{"compound": "orthorhombic Ga(NH₂)F₂", "space_group": "Cmc2₁, No. 36", "method": "r2SCAN+rVV10", "density [g/cm³]": 3.48, "energy above competing phases [meV/atom]": 26, "cohesive energy [eV/atom]": 3.98}
{"compound": "rhombohedral SrAg₄As₂", "space_group": "R3̄m, No. 166", "method": "r2SCAN meta-GGA", "density [g/cm³]": 7.56, "energy above competing phases [meV/atom]": 25, "cohesive energy [eV/atom]": 3.09, "states at Fermi level [per eV per atom]": 0.08}
{"compound": "KHgAs", "space_group": "P63/mmc", "method": "r2SCAN+rVV10", "density [g/cm³]": 6.02, "energy above competing phases [meV/atom]": -40, "cohesive energy [eV/atom]": 2.03, "states at Fermi level [per eV per atom]": 0.03}
{"compound": "TlCuSe", "space_group": "P4/nmm", "method": "GGA-PBE", "density [g/cm³]": 7.94, "energy above competing phases [meV/atom]": 30, "cohesive energy [eV/atom]": 2.95}
{"compound": "sulvanite-type Cu₃TaTe₄", "method": "r2SCAN meta-GGA", "density [g/cm³]": 6.91, "energy above competing phases [meV/atom]": -91, "cohesive energy [eV/atom]": 3.92}
{"compound": "trigonal Ga₄GeSiS₄", "space_group": "P3m1, No. 156", "method": "r2SCAN+D4", "density [g/cm³]": 3.88, "energy above competing phases [meV/atom]": 31}
{"compound": "tetragonal Mg₂NiH₄", "space_group": "I4̄2m, No. 121", "lab value": "Mg2NiH4 (C2/c): density 2.72 g/cm³", "method": "r2SCAN meta-GGA", "density [g/cm³]": 2.68, "energy above competing phases [meV/atom]": 41, "cohesive energy [eV/atom]": 2.74}
{"compound": "hexagonal SrPd₂", "space_group": "P6₃/mmc, No. 194", "lab value": "SrPd2 (Cu2Mg type (C15), Fd-3m): density 8.474 g/cm³", "method": "r2SCAN meta-GGA", "density [g/cm³]": 8.19, "energy above competing phases [meV/atom]": 32, "cohesive energy [eV/atom]": 3.96, "states at Fermi level [per eV per atom]": 0.22}
{"compound": "trigonal Ti₂Si₂N₅", "space_group": "P3̄m1, No. 164", "method": "r2SCAN+rVV10", "density [g/cm³]": 4.08, "cohesive energy [eV/atom]": 6.35, "states at Fermi level [per eV per atom]": 0.14}
{"compound": "monoclinic CaCuBO₃", "space_group": "P2₁/m, No. 11", "method": "r2SCAN+rVV10", "density [g/cm³]": 3.91, "energy above competing phases [meV/atom]": 17, "cohesive energy [eV/atom]": 5.98}
{"compound": "monoclinic Ca₂BCN", "space_group": "Cm, No. 8", "method": "r2SCAN meta-GGA", "density [g/cm³]": 2.70, "cohesive energy [eV/atom]": 5.35}
{"compound": "2H-LiNbSe₂", "method": "r2SCAN meta-GGA", "density [g/cm³]": 5.87, "energy above competing phases [meV/atom]": -28, "cohesive energy [eV/atom]": 4.51}
{"compound": "tetragonal Sc₂ReAg₂", "space_group": "I4/mmm, No. 139", "method": "r2SCAN meta-GGA", "density [g/cm³]": 9.02, "cohesive energy [eV/atom]": 4.45, "states at Fermi level [per eV per atom]": 0.631}
{"compound": "orthorhombic Y₃P₂Se", "space_group": "Immm, No. 71", "method": "r2SCAN meta-GGA", "density [g/cm³]": 4.86, "energy above competing phases [meV/atom]": -2, "cohesive energy [eV/atom]": 5.62, "states at Fermi level [per eV per atom]": 0.25}
{"compound": "LuAlCO", "space_group": "P3m1", "method": "r2SCAN meta-GGA", "density [g/cm³]": 7.51, "energy above competing phases [meV/atom]": 6, "cohesive energy [eV/atom]": 6.47}
{"compound": "orthorhombic PdSbPo", "space_group": "Pca2₁, No. 29", "method": "r2SCAN+rVV10", "density [g/cm³]": 9.71, "cohesive energy [eV/atom]": 3.53, "states at Fermi level [per eV per atom]": 0.435}
{"compound": "wolframite-type ScNbO4", "space_group": "P2/c", "method": "r2SCAN meta-GGA", "density [g/cm³]": 4.80, "energy above competing phases [meV/atom]": -54, "cohesive energy [eV/atom]": 6.98}
{"compound": "rhombohedral LiNbWO₆", "space_group": "R3, No. 146", "method": "r2SCAN+rVV10", "density [g/cm³]": 6.09, "cohesive energy [eV/atom]": 6.36}
{"compound": "rhombohedral BiRhO₃", "space_group": "R3c, No. 161", "method": "r2SCAN meta-GGA", "density [g/cm³]": 9.65, "energy above competing phases [meV/atom]": 37, "cohesive energy [eV/atom]": 4.31}
{"compound": "tetragonal Y₂Zn₂In", "space_group": "P4/mbm, No. 127", "method": "GGA-PBE", "density [g/cm³]": 6.11, "energy above competing phases [meV/atom]": 1, "cohesive energy [eV/atom]": 3.03, "states at Fermi level [per eV per atom]": 0.75}
{"compound": "tetragonal CsScF₄", "space_group": "P4/mmm, No. 123", "method": "r2SCAN meta-GGA", "density [g/cm³]": 3.76}
{"compound": "Li5AuN2", "space_group": "P-3m1", "method": "r2SCAN meta-GGA", "density [g/cm³]": 4.77, "cohesive energy [eV/atom]": 3.03}
{"compound": "orthorhombic CsGeBr₃", "space_group": "Amm2, No. 38", "method": "r2SCAN+rVV10", "density [g/cm³]": 4.27, "energy above competing phases [meV/atom]": -25, "cohesive energy [eV/atom]": 3.09}
{"compound": "orthorhombic NaCdSb", "space_group": "Pnma, No. 62", "method": "r2SCAN meta-GGA", "density [g/cm³]": 5.29, "energy above competing phases [meV/atom]": 7, "cohesive energy [eV/atom]": 2.01}